Computed values

PET-MAD-S 1.6 (machine-learned potential) run on ZrHfSiGe (Pmm2) (remark: without LO-TO splitting) finished: highest optical phonon frequency at Γ = 336 cm-1